Simulation summary

Within GGA-PBEsol, niobyl arsenate in No. 129 (in the NbPO₅ lattice) (remark: doubtful) is found to have a hole mass (harmonic mean over directions) of 1.832 m_e. polar orthorhombic zirconium(IV) oxide (-3% biaxial strain in (001), no Poisson relaxation) was studied in GGA-PBEsol (remark: doubtful), where its hole mass (harmonic mean over directions) equals 1.450 m_e. MgCdZn₂O₄ in No. 6 (under +1.5% shear between [100] and [010]) was studied in r²SCAN, where its hole mass (harmonic mean over directions) equals 0.724 m_e, its energy relative to the unstrained cell equals 0.252 meV/atom and its shear stress equals 0.449 GPa. boron subarsenide (B₆As) was studied in r²SCAN, where its hole mass (harmonic mean over directions) equals 0.595 m_e. Within PBE+D3(BJ), Hf₃SnS₈ in No. 10 is found to have a hole mass (harmonic mean over directions) of 0.649 m_e. B4SbP3 in P-43m (+3% biaxial strain in the (110) plane) was studied in GFN1-xTB (tight binding), where its hole mass (harmonic mean over directions) equals 0.195 m_e, its energy relative to the unstrained cell equals 24.19 meV/atom and its mean in-plane stress, positive in tension equals 9.424 GPa. Within GGA-PBE, Li₂BiSbO₆ in No. 146 is found to have a hole mass (harmonic mean over directions) of 2.188 m_e. Within r²SCAN, Sc₂InGaO₆ in No. 8 (remark: doubtful) is found to have a hole mass (harmonic mean over directions) of 1.475 m_e. Mg₂BVO₆ in No. 146 (under uniaxial strain of -1.5% in the [112̄0] direction) was studied in GGA-PBEsol, where its hole mass (harmonic mean over directions) equals 2.262 m_e, its energy relative to the unstrained cell equals 1.724 meV/atom and its uniaxial stress, positive in tension equals -3.782 GPa. Na₄SeSO₈ in No. 22 (under uniaxial strain of -2.4% in the [100] direction) was studied in r²SCAN (remark: doubtful), where its hole mass (harmonic mean over directions) equals 4.835 m_e. ScIn2GaN4 in P3m1 (+1.2% biaxial strain in the (0001) plane) was studied in GGA-PBE, where its hole mass (harmonic mean over directions) equals 0.712 m_e, its energy relative to the unstrained cell equals 3.053 meV/atom and its mean in-plane stress, positive in tension equals 2.847 GPa. Within GGA-PBE, Sc₂BiAlO₆ in No. 146 (under +4.5% shear between [112̄0] and [0001]) is found to have a hole mass (harmonic mean over directions) of 2.416 m_e, an energy relative to the unstrained cell of 5.125 meV/atom and a shear stress of 2.953 GPa. ditantalum pentoxide in No. 65 was studied in LDA, where its hole mass (harmonic mean over directions) equals 2.101 m_e. thortveitite-type indium digermanate (under uniaxial strain of -1.6% in the [100] direction) was studied in GGA-PBE, where its hole mass (harmonic mean over directions) equals 1.432 m_e, its energy relative to the unstrained cell equals 1.372 meV/atom and its uniaxial stress, positive in tension equals -1.891 GPa. CaMg₂Sb₂ in No. 164 (under uniaxial strain of +1.2% in the [11̄00] direction) was studied in PBE+D3 (remark: doubtful: the cell isn't fully relaxed), where its hole mass (harmonic mean over directions) equals 0.192 m_e, its energy relative to the unstrained cell equals 0.181 meV/atom and its uniaxial stress, positive in tension equals 0.987 GPa. Within GGA-PBE, ordered Sn₀.₂Si₀.₈C in No. 156 is found to have a hole mass (harmonic mean over directions) of 0.600 m_e. Within GGA-PBEsol, Ge2SSe in Pmn21 is found to have a hole mass (harmonic mean over directions) of 0.299 m_e. Within r²SCAN, Na₂TaNbO₆ in No. 99 (remark: doubtful) is found to have a hole mass (harmonic mean over directions) of 1.596 m_e. Rb4GeS4 in P-43m (-4.5% biaxial strain in the (001) plane) was studied in vdW-DF2 (remark: doubtful), where its hole mass (harmonic mean over directions) equals 5.527 m_e. Within GGA-PBE, NaAlSiO4 in P63 (remark: doubtful) is found to have a hole mass (harmonic mean over directions) of 1.944 m_e. Within GGA-PBE, HfTiGe₂O₈ in No. 71 is found to have a hole mass (harmonic mean over directions) of 1.853 m_e. Within PBEsol+D3, GaAlSbAs in No. 160 is found to have a hole mass (harmonic mean over directions) of 0.125 m_e. MgCd3S2Se2 in Cm was studied in GGA-PBEsol, where its hole mass (harmonic mean over directions) equals 0.278 m_e. Within r²SCAN, a 2D sheet of ordered SnS₀.₅Se₁.₅ is found to have a hole mass (harmonic mean over directions) of 0.415 m_e.